DFT results

Crystal	Space group	Case	Functional	Formation energy [eV]
TaNb$_2$SiC$_4$	P3m1, trigonal	Ta$_\text{Si}^{0}$, relative to the pure elements, supercell of 32 atoms	SevenNet-l3i5 (machine-learned potential)	-0.76